Calculated properties

1. Cu6SnWSe4S4 (Imm2), +0.8% biaxial strain in the (010) plane: GGA-PBEsol strain-induced change in total energy 0.812 meV atom⁻¹, direction-averaged in-plane stress σip (positive for tension) 0.789 GPa
2. FeCo2Ga (Fm-3m), +2.4% (001) biaxial strain: r²SCAN+SOC average DOS within approximately ±0.2 eV of the Fermi level 0.448 states/eV per atom, highest spin moment of any atom 2.938 Bohr magnetons, largest orbital moment magnitude on any atom 0.041 Bohr magnetons
3. In2Ga4PAs5 (Pmm2): GGA-PBEsol mean atomic volume 24 Å³ per atom
4. MnSi4 (Im-3m): r²SCAN (remark: doubtful; without LO-TO splitting) highest optical phonon frequency at Γ 524 cm^-1
5. RbScIn2I6 (R3): r²SCAN formation energy from the elements -1.2 eV atom⁻¹
6. TaTi4Al5 (P4/mmm): r²SCAN+rVV10 average DOS within approximately ±0.2 eV of the Fermi level 0.718 states/eV per atom
7. Cu4Zn2Al (I4/mmm): MACE-MPA-0 (machine-learned potential) C44 61.25 GPa, Poisson's ratio (Hill) 0.349, polycrystalline P-wave velocity 4.502 km/s, transverse acoustic velocity vT in polycrystalline form 2.167 km/s, Debye temperature ΘD from the average sound velocity 299.9 K
8. MgCd2ZnSe4 (P-42m): HSEsol mean atomic volume 26 Å³ per atom
9. CuAuSn (R-3m): GAM formation energy from the elements 0.1 eV atom⁻¹
10. Ti3MoSi2 (P4/mmm): PET-MAD-S 1.6 (machine-learned potential) mean atomic volume 15 Å³ per atom
11. La3O4Br (P4/mmm): HSE computed bandgap 3.9 eV
12. HfTi2C3 (P3m1): r²SCAN computed bandgap 0.0 eV